| Crystal | System | Theory | Remark | Segregation energy from its most stable site in bulk Rh (negative if bound) [eV] |
|---|---|---|---|---|
| zirconium diffusion along the coincidence-site-lattice interface between rhodium (111) and titanium-terminated TiN(111) | 16:13 lattice match, 13.9° rotation, strains of -0.4% and -0.4% in TiN | RPBE | the same calculation in r2SCAN missed its lab check; an idealized interface; metastable, as the host can rebuild around the defect | 0.00 |
| H diffusion along the coincidence interface of Rh(111) with N-terminated WC-type TaN(0001) | matched at 16:13 surface cells, rotated by 13.9°, TaN strained by 1.5% and 1.5% | RPBE | the same calculation in r2SCAN missed its lab check; an idealized interface | -0.26 |
| diffusion of H along the Rh(111)–β-Si3N4(0001) coincidence boundary | 25:3 lattice match, 30° rotation, strains of 2% and 2% in Si3N4 | RPBE | the same calculation in r2SCAN missed its lab check; an idealized interface | -0.76 |
| interfacial diffusion of Ru at the Rh(111)/α-quartz SiO2(0001) coincidence interface with O termination | 13:4 lattice match, 13.9° rotation, strains of -1.5% and -1.5% in SiO2 | DFT (PBEsol) | the same calculation in r2SCAN missed its lab check; an idealized interface; not relaxed in its magnetic state | -0.43 |